α-iron, substitutional Ge atom (Ge_Fe), 1 out of 32 | DFT (PBEsol) | lattice constant a: 2.794 Å | mean distance from the doped site to its 8 nearest neighbours: 2.456 Å | change in volume per atom: 0.784 %
Pb8Te [I4/mmm, #139] | DFT (PBEsol) | elastic constant C33: 58.78 GPa | elastic constant C44: 12.94 GPa | Poisson's ratio (Hill average): 0.443 | longitudinal speed of sound in a polycrystal: 2.248 km/s | transverse speed of sound in a polycrystal: 0.718 km/s | elastic Debye temperature: 78.39 K
SrPb2F6 [Immm] | rev-vdW-DF2 | calculated smallest direct gap: 4.731 eV
CdHgS3Zn [P1, #1], Zn-site Ga (Ga_Zn), 1 out of 4 | DFT-LDA | calculated widest gap near the Fermi level: 0.432 eV | calculated gap between filled and empty levels: 0.000 eV
GaOSc3 [Pm-3m, #221], O-site N (N_O), 1 out of 7 | r2SCAN meta-GGA | lattice constant a: 4.341 Å | mean distance from the doped site to its 6 nearest neighbours: 2.156 Å | change in volume per atom: 0.324 %
AlRh4(110) surface [I4/m, #87], 8.4 Å thick film | HSE06 hybrid DFT (remark: doubtful: it includes the strain energy of another functional's geometry) | surface energy: 2.53 J/m2
Al5Co2Hf(100) surface [I4/mmm, #139], 5.9 Å thick film | DFT (PBEsol) | work function: 4.52 eV
GeAs2 [C2/m] | DFT (PBEsol) | lattice constant c: 2.682 Å | density: 6.402 g/cm³ | mean distance to the nearest neighbour: 2.660 Å | mean distance from Ge to its 6 nearest neighbours: 2.662 Å | mean distance from As to its 6 nearest neighbours: 2.689 Å
Mo4Nb3W [P4/mmm, #123], W-site Ti (Ti_W), 1 out of 4 | r2SCAN+SOC (remark: doubtful: it includes the strain energy of another functional's geometry) | substitution energy: -0.19 eV
CsK2Br3 [Immm], neutral Br vacancy (site 2 of 2), 30-atom cell | r2SCAN+D4 | net spin moment of the cell: 1 μB | largest spin moment on one atom: 0.024 μB
cubic cesium silver iron chloride(110) surface, 14.3 Å thick film | MACE-MPA-0 (machine-learned potential) (remark: not the ground state) | surface energy: 0.14 J/m2
Al4Ba3 [Immm, #71] | PET-MAD-S 1.6 (machine-learned potential) | lowest optical phonon at the zone centre (negative if imaginary): 52.07 cm⁻¹
ZrWMo2S8 [P-6m2] | r2SCAN meta-GGA | density of states within about 0.4 eV of the Fermi level: 0.137 states/eV per atom
CoNi [P-3m1, #164], neutral Co on the Ni site (Co_Ni), 36-atom host supercell | r2SCAN meta-GGA | mean outward shift of the defect site's first shell of neighbours: -0.004 Å | largest shift of a host atom: 0.009 Å
Fe4Mo(101) surface [I4/mmm, #139], 8.4 Å thick film | PET-OMat-S (machine-learned potential) | surface energy: 2.78 J/m2
Zr6CuAs2 [P-62m] | r2SCAN+SOC | density of states within about 0.2 eV of the Fermi level: 0.827 states/eV per atom
Rh8Ni6SnGe [Cmmm] | DFT (PBEsol) | density: 11.11 g/cm³ | mean distance to the nearest neighbour: 2.551 Å | lattice constant a: 5.405 Å | lattice constant b: 14.00 Å | lattice constant c: 5.399 Å | mean distance from Ge to its 12 nearest neighbours: 2.638 Å
strontium zinc oxide (SrZnO2) [R-3m, #166], O-site N (N_O), 1 out of 14 | r2SCAN meta-GGA | net spin moment of the cell: 1 μB
Ag6Mn2Pd3 [C2/m, #12] | WC | net moment: 0.79 μB/atom
elpasolite-type F6FeK2Li | r2SCAN+rVV10 | calculated widest gap near the Fermi level: 2.641 eV | calculated gap between filled and empty levels: 2.641 eV
Al2AsIn4P5 [Pmm2, #25], Al-site Pb (Pb_Al) (site 1 of 2), 1 out of 4 | HSEsol (remark: doubtful) | calculated widest gap near the Fermi level: 0.399 eV | net spin moment of the cell: 0.000 μB | largest spin moment on one atom: 0.000 μB
GaAl4N5 [I4/m], (110) surface, 9.1 Å film | vdW-DF3-opt2 | ionization energy: 5.13 eV
Br6Ca2Hg [C2/m, #12], neutral Br vacancy (V_Br) (next to 2 Ca and 1 Hg), 27-atom supercell, referenced to the pure elements | HSE06+D3(BJ) (remark: doubtful: it includes the strain energy of another functional's geometry) | defect formation energy: 3.06 eV
HfSc2Ru2Ga [I4/mmm] | rev-vdW-DF2 | calculated band gap: 0.00 eV
Hf2AgPdCu2 [I4/mmm] | MACE-MPA-0 (machine-learned potential) | transverse speed of sound in a polycrystal: 2.097 km/s | elastic Debye temperature: 274.2 K
BaYPt2P2 [P-3m1] | DFT (PBEsol) | bulk modulus: 108 GPa
TiPt3Si6 [P3m1], (11-20) surface, 7.6 Å film | MACE-MPA-0 (machine-learned potential) | surface energy: 1.21 J/m2
ilmenite-type zinc metastannate [R-3, #148], Zn-site W (W_Zn), 1 out of 8 | DFT (PBEsol) | substitution energy: 1.90 eV
PtAu2Cu3 [C2/m], neutral Cu vacancy (next to 6 Au, 4 Cu and 2 Pt), 36-atom cell | r2SCAN+SOC | density of states within about 0.4 eV of the Fermi level: 0.323 states/eV per atom
arsenic trisulfide (As2S3) [C2/m, #12] | r2SCAN+D3(BJ) | energy of formation: -0.16 eV/atom; vs experimental value: As2S3 (orpiment, P21/c): formation enthalpy = -83 kJ/mol (single crystal, 298 K)
Co2ScTi [P4/mmm, #123] | rMS-RPBEl | net moment: 0.29 μB/atom
ordered Sr2.5Ca0.5Zn2(110) surface [P4/mmm, #123], 10.9 Å thick film | r2SCAN meta-GGA | mean distance to the nearest neighbour: 3.266 Å | distance between the film's outermost nuclei: 8.605 Å | shortest distance between two atoms: 3.137 Å